Simulation summary

## AlInSe₂S [P3m1]
r2SCAN+rVV10 results
formation energy: -0.8 eV/atom

## Al₂N [P6₃/mmc]
r²SCAN results
formation energy: -0.8 eV/atom

## Ir₅Ta₂Si [P4̄m2]
r²SCAN results
volume: 16 Å³/atom

## (131) Mn₅MoC₃ surface [Cm]
r²SCAN results
surface energy: 2.0 J/m2

## Cd4TeSeS2 [I-42m], (001) surface
r2SCAN+rVV10 results
surface energy: 0.6 J/m2

## ZrNb3Mn6Fe2 [P3m1], (10-10) surface
r²SCAN results
surface energy: 2.3 J/m2

## Ca2MnGeO6 [P21/c]
r²SCAN results
density: 4.87 g/cm³
energy above competing phases: 46 meV/atom
cohesive energy: 5.36 eV/atom

## ZnCdO₂ [P4̄m2]
AFQMC on cohesion (with the RPA's size correction) results
cohesive energy by AFQMC: 3.40 eV per atom
share of the cohesive energy that comes from correlation: 46 %

## Cu₅Fe₃ [I4/mmm]
r²SCAN results
magnetic moment: 0.0 μB/atom

## Ag3PtSbTe4 [P21/c], no spin
r2SCAN+rVV10 results
formation energy: -0.1 eV/atom

## Fe₂Ti₂C [Fd3̄m]
r²SCAN results
density: 5.95 g/cm³
energy above competing phases: 159 meV/atom
cohesive energy: 5.64 eV/atom
states at Fermi level: 0.29 per eV per atom

## GeSb₂Se₇ [P1̄]
r2SCAN+rVV10 results
formation energy: -0.2 eV/atom

## BiTiO3 [P-1]
r2SCAN+U+rVV10 results
volume: 14 Å³/atom

## Tc₄Cr₂NaO₅F₁₃ [C2]
r2SCAN+U results
magnetic moment: 0.0 μB/atom

## W₂BaO₇ [P2₁/c]
PET-MAD, harmonic, on a structure that the potential relaxed and DFT didn't results
lowest optical phonon at Γ (negative if imaginary) by a learned potential: 42 cm⁻¹
highest phonon at Γ without the LO shift by a learned potential: 926 cm⁻¹
lowest phonon among the waves that double the cell (negative if imaginary) by a learned potential: 26 cm⁻¹
most imaginary phonon (negative, or 0 if there is none) by a learned potential: 0 cm⁻¹
top of the phonon spectrum by a learned potential: 947 cm⁻¹
mean phonon frequency by a learned potential: 366 cm⁻¹

## AlGa₂Ru₄Cr [I4mm]
r²SCAN results
formation energy: -0.4 eV/atom

## NiAs-type BiRh, double counting: fixed, kelvin: 600
PBEsol+DMFT at 600 K with a fixed double counting results
magnetic ions' share of the states at the poorer edge of the gap by DMFT, taken as 0 if there is no gap or a wide band sets it: 0.00 %

## Be2Sn2As3P [C2], (11-1) surface, another cut
r2SCAN+rVV10 results
surface energy: 1.0 J/m2

## Ir₄SnCeBa₈O₂₄ [R3̄m]
r²SCAN results
formation energy: -2.2 eV/atom

## Tc₃Bi₄O₁₂ [Aea2]
HSE06 results
formation energy: -1.3 eV/atom

## PbFe2O4 [P1]
HSEsol results
calculated band gap: 4.0 eV

## MoFe₂O₆ [Cc]
r2SCAN+U results
largest atomic moment: 3.91 μB
magnetisation: 0.00 T
lead of parallel spins over the best other order: -132 meV per magnetic atom

## CrCoRuSi [F-43m]
r²SCAN results
shear modulus: 90 GPa
Young's modulus: 241 GPa

## V4SiO9 [Pc]
r2SCAN+U results
volume: 12 Å³/atom